Simulation summary

Compound & Space group & Case & Method & Result \\
\hline
Rh2Co3Ni & C2/m & +2% uniaxial strain along [001], other dimensions held & r2SCAN & mean distance to the nearest neighbour 2.541 Å; shortest distance from Rh to its first shell of neighbours 2.548 Å; longest distance from Rh to its first shell of neighbours 2.702 Å \\
NiIn2 & Fm-3m & on the lattice of PdIn2 & PBEsol & lowest optical phonon at the zone centre (negative if imaginary) 113.7 cm⁻¹ \\
PbB$_{2}$HfSe$_{6}$ & R$\bar{3}$ & - & DD-r²SCANH & calculated band gap 2.0 eV \\
B$_{3}$AlNSb$_{3}$ & R3m & - & r2SCAN & calculated band gap 0.0 eV \\